| compound | space group | system | functional | γ$_{surf}$ [J/m^2] |
|---|---|---|---|---|
| Zr5Pd6Sn9 | R3m | (0001) surface | DFT-r2SCAN | 0.22 |
| ZnUO4 | Pbcn | (001) surface | DFT-r2SCAN | 0.82 |
| BiPb | Cmcm, orthorhombic | (110) surface | optB86b-vdW | 0.45 |
| Pd7Se2 | P21/c | (012) surface | DFT-r2SCAN | 0.95 |
| Mo$_7$Al$_5$N$_{14}$ | Cmcm, orthorhombic | (101) surface | DFT-PBEsol | 2.68 |
| Ru$_2$YB$_2$ | Fddd, orthorhombic | (101) surface | DFT-r2SCAN | 2.10 |
| NiIr3Si2 | P-4m2 | (211) surface, no spin | DFT-r2SCAN | 2.33 |
| Cd3ZnNb4O14 | C2 | (100) surface | DFT-PBEsol | 1.18 |
| Sc2ZrWRu4 | R-3m | (01-18) surface | DFT (LDA) | 2.55 |
| Ba2Nd2Fe4O11 | Cmmm | (111) surface | r²SCAN+U | 1.35 |
| LaSr$_2$Te$_3$ | I4/mmm, tetragonal | (110) surface | DFT-r2SCAN | 0.37 |
| double perovskite InSr$_2$SbO$_6$ | - | (001) surface | DFT-r2SCAN | 1.31 |
| Y3Pt4 | R-3 | (3-2-12) surface | DFT-r2SCAN | 1.35 |
| orthorhombic inverse perovskite Sr$_3$SiO | - | (120) surface | r²SCAN+rVV10 | 0.92 |
| Ga$_4$InSb$_5$ | Imm2, orthorhombic | (110) surface | DFT-r2SCAN | 0.64 |
| AlRe$_3$HfSc | P6$_3$mc, hexagonal | (0001) surface | DFT-PBEsol | 2.41 |